DFT results

When Zr3Te4 (R3m) is calculated with r2SCAN+rVV10, the magnetization M is 0.00 Bohr magnetons per atom.
When HfTaZnGa4Ge (Pmm2) is calculated with r2SCAN meta-GGA, the magnetization M is 0.00 Bohr magnetons per atom.
When Sc2BiSe (R-3m) is calculated with r2SCAN meta-GGA, the magnetization M is 0.00 Bohr magnetons per atom.
We ran vdW-DF3-opt2 on orthorhombic LaTe3 (Cmcm) and found that its magnetization M is 0.00 Bohr magnetons per atom.
We ran DFT (PBEsol) on monoclinic CdPt5Ra4 (C2/m) and found that its magnetization M is 0.00 Bohr magnetons per atom.
When TiRe4N3 (P-6m2) is calculated with revTPSS, the magnetization M is 0.00 Bohr magnetons per atom.
We ran r2SCAN meta-GGA on orthorhombic GaCd3SbSe2S (Pmm2) and found that its magnetization M is 0.00 Bohr magnetons per atom.
We ran r2SCAN meta-GGA on tetragonal ZnW2Ti3 (P4/mmm) and found that its magnetization M is 0.00 Bohr magnetons per atom.
We ran HSE06 hybrid DFT on orthorhombic VInZnO4F2 (Pna21) and found that its magnetization M is 0.00 Bohr magnetons per atom.
When tetragonal AlGaOs3Ge3 (P-4) is calculated with r2SCAN meta-GGA, the magnetization M is 0.00 Bohr magnetons per atom.
We ran r2SCAN+rVV10 on marcasite-type OsSb2 and found that its magnetization M is 0.00 Bohr magnetons per atom.
When rhombohedral Ga3SiTe2 (R3m) is calculated with r2SCAN+D4, the magnetization M is 0.00 Bohr magnetons per atom.